r²SCAN gives a substitutionally disordered alloy of Mn₀.₅Zn₀.₅Pd (space group P4/mmm) a formation energy from the elements of -0.56 eV per atom. HSE gives the (010) surface of monoclinic titanium oxysulfate (space group C2/c) (terminated by 2 O, with 2 O and Ti beneath, from the bulk band edges) an electron affinity of 5.03 eV. HSE gives the (101̄0) surface of 10H-silicon carbide (space group P3m1) (terminated by Si₂C₂ (out of Si₃C₃), with Si₄C₄ beneath, from the bulk band edges) an electron affinity of 3.26 eV. When SiC (4H, P63mc) is measured, the electron affinity is 3.2 eV. r²SCAN gives monoclinic Y₂MoCrSi₂C (space group Cm) a NN Cr–C separation of 1.89 Å, a NN Mo–C separation of 2.02 Å, a NN Cr–Si separation of 2.45 Å, a NN Mo–Si separation of 2.49 Å and a NN Y–C separation of 2.57 Å. PBE0 gives the scandium-nitrogen pair (Sc_Hf–N_O) in monoclinic hafnia (remark: N_O–Sc_Hf(+3) has rearranged away from the named sites) an association energy (energy released on pairing) for N_O⁺⁴ + Sc_Hf⁻¹ → (N_O-Sc_Hf)⁺³ of 1.47 eV. HSE predicts that Sn on Sb's site in CuPdSbS3 (space group P212121) (remark: further charges may be stable) has a (0/-1) acceptor level above the valence band of 0.42 eV and a (0/-1) acceptor level below the conduction band of 0.92 eV. r²SCAN with HSE06 band edges gives the oxygen vacancy in monoclinic CaAl₂SiO₆ (space group Cc) (Wyckoff site 4a, (x, y, z) = (0.37, 0.22, 0.08), atomic chemical potentials minimizing the defect formation energy) (remark: further charges may be stable) a formation energy in the +2 charge state with the Fermi level at the valence band maximum of -5.99 eV, a formation energy in the +1 charge state with the Fermi level at the valence band maximum of -2.13 eV and a formation energy in the 0 charge state with the Fermi level at the valence band maximum of 1.90 eV. DD-RSH-CAM gives the oxygen vacancy in monoclinic Bi₂Te₂O₅(TeO₃)₂ (Wyckoff position 4e at (0.06, 0.65, 0.34)) a (+2/0) transition level above the valence band of 2.71 eV, a (+2/0) transition level below the conduction band of 2.12 eV, a (0/-2) transition level above the valence band of 3.01 eV and a (0/-2) transition level below the conduction band of 1.82 eV.